DFT results

crystal  symmetry  functional  net spin moment [μB per atom]
Be2Si2As3P  C2, monoclinic  r2SCAN+rVV10  0.0
Cs2SnGeBr6  R3, rhombohedral  r2SCAN+rVV10  0.0